DFT results

Calculations on Ta(NMe2)5 adsorbed on amorphous SiO2 with 4.1 OH per nm² (associative (non-dissociative) adsorption at 0.69 nm⁻²) with r2SCAN+rVV10 (remark: one small patch, and a learned potential made the glass; the surface is metastable, as it has a lower form; at best metastable, as a reacted form is lower in r2SCAN+rVV10) yield a shortest hydrogen bond (O-H···N, from the surface's H to the acceptor) of 1.68 Å, a largest change in Ta-N bond length on adsorption of 0.076 Å and a largest change in C-N bond length on adsorption of 0.016 Å.